crystal	space group	case	theory	remark	low-frequency dielectric constant	measured
Sc4In3N7	C2/m, No. 12	ε_[010] = +2%, uniaxial	DFT-PBE	-	60.4	-
AlSb	F-43m	-2% uniaxial strain along [111]	DFT-PBE	doubtful	13.3	unstrained AlSb (zincblende, F-43m): static permittivity = 11
ordered Sn0.5GeSi1.5N4	Pm, No. 6	at p = 10 GPa	DFT-PBEsol	-	11.9	-
Se	P3_121, No. 152	biaxial ε∥ = +2%, (0001) plane	PBE+D3(BJ)	doubtful	21.4	unstrained Se (trigonal, P3121): static permittivity = 8.5
Rb4GaVF12	P-3m1, No. 164	ε_[0001] = +1.5%, uniaxial	DFT-PBEsol	doubtful	7.0	-
Sc4InAlN6	C2/m, No. 12	ε_[001] = +2%, uniaxial	DFT-r2SCAN	-	49.0	-
Cs2SiF6	Fm-3m	-	r²SCAN+D3(BJ)-ATM	-	4.7	-
hexagonal InGaO3	-	at p = 6 GPa	DFT-PBEsol	-	11.8	-
AlBN2	P3m1, No. 156	+2% (0001) biaxial strain, out-of-plane dimension fixed	DFT-PBEsol	-	11.4	-
cubic perovskite KZnF3	Pm-3m, No. 221	ε_[001] = -1.6%, uniaxial	DFT-r2SCAN	-	8.3	unstrained KZnF3 (Pm-3m): static permittivity = 8.85
zinc-blende ZnSe	F-43m	-	DFT-PBEsol	doubtful	10.3	static permittivity = 9.12 (sphalerite, single crystal, free (constant stress))
Ga2AlN3	Imm2, No. 44	ε_[010] = +2%, uniaxial	DFT-PBEsol	-	9.9	-
InAl3N4	P3m1	-1.5% biaxial strain in the (0001) plane	DFT-PBEsol	doubtful	9.6	-
CdS	P6_3mc, No. 186	at p = 1.5 GPa	DFT-PBE	doubtful	9.8	CdS (hexagonal, P63mc) at ambient pressure: static permittivity = 10 (at 1 MHz)
ordered AlP0.5As0.5	R3m, No. 160	+3% (0001) biaxial strain, out-of-plane dimension fixed	DFT-PBEsol	-	11.6	-
cinnabar-type HgO	-	-	PBE+D3(BJ)	doubtful	12.1	HgO (Pnma): static permittivity = 12.6 (298 K, red form, at 100 kHz)